First-principles data

## HfSn2SSe5, sheet
PBE results
remark: doubtful
conduction band minimum below the vacuum level: 5.64 eV

## InTe, sheet
PBE results
conduction band minimum below the vacuum level: 4.09 eV

## germanium monoxide (GeO), atomically thin sheet
PW91 results
conduction band minimum below the vacuum level: 3.02 eV

## GeSSe, sheet
PBE results
conduction band minimum below the vacuum level: 5.88 eV

## GeSb2Te4, sheet
PBEsol results
remark: doubtful
conduction band minimum below the vacuum level: 4.18 eV

## ZrSSe, atomically thin sheet, on the lattice of PtSSe
PBEsol results
conduction band minimum below the vacuum level: 5.29 eV

## molybdenum disulfide (MoS$_{2}$), atomically thin sheet, -1% uniaxial strain along a shortest lattice vector
PBE results
conduction band minimum below the vacuum level: 4.21 eV

## ordered MoS$_{1.5}$Se$_{0.5}$, atomically thin sheet, -0.5% biaxial strain in its plane
PBEsol results
remark: doubtful
conduction band minimum below the vacuum level: 3.79 eV

## SnPtSe$_{4}$, atomically thin sheet
PBEsol results
conduction band minimum below the vacuum level: 4.64 eV

## HfSSe, atomically thin sheet
PBE results
conduction band minimum below the vacuum level: 4.96 eV

## MoSSe, atomically thin sheet
SCAN results
conduction band minimum below the vacuum level: 4.18 eV

## ordered PbS$_{0.5}$Se$_{0.5}$, atomically thin sheet
PBEsol results
conduction band minimum below the vacuum level: 3.01 eV

## ordered CdSe$_{0.5}$S$_{0.5}$, atomically thin sheet
HSEsol results
conduction band minimum below the vacuum level: 4.40 eV

## ordered As$_{2}$Se$_{1.5}$S$_{1.5}$, atomically thin sheet, +2% uniaxial strain along a shortest lattice vector
PBE results
remark: doubtful
conduction band minimum below the vacuum level: 3.66 eV

## SnHgSeTe, atomically thin sheet, +0.75% biaxial strain in its plane
PBEsol results
remark: doubtful
conduction band minimum below the vacuum level: 4.61 eV

## gallium selenide (GaSe), atomically thin sheet
LDA results
conduction band minimum below the vacuum level: 3.95 eV

## ordered W$_{0.5}$Mo$_{0.5}$Te$_{2}$, atomically thin sheet
PBE results
conduction band minimum below the vacuum level: 3.72 eV

## ZrPtS2Se2, sheet, +1.5% uniaxial strain in its plane, at right angles to a shortest lattice vector
revPBE results
remark: doubtful
conduction band minimum below the vacuum level: 4.69 eV

## Bi₂SSeTe, ultrathin sheet
HSE03 results
remark: doubtful
conduction band minimum below the vacuum level: 4.55 eV

## magnesium bromide (MgBr$_{2}$), atomically thin sheet
HSE06@PBE results
conduction band minimum below the vacuum level: 2.07 eV

## CdSn$_{3}$O$_{4}$, atomically thin sheet, on the lattice of MgSn3O4
HSE06@PBE results
remark: doubtful
conduction band minimum below the vacuum level: 3.87 eV

## tin monosulfide (SnS), atomically thin sheet, on the lattice of SnSe
PBE results
conduction band minimum below the vacuum level: 3.39 eV

## InS, sheet, +1% biaxial strain in its plane
PBE results
conduction band minimum below the vacuum level: 3.79 eV

## vanadium(III) chloride (VCl$_{3}$), atomically thin sheet
r2SCAN results
conduction band minimum below the vacuum level: 5.96 eV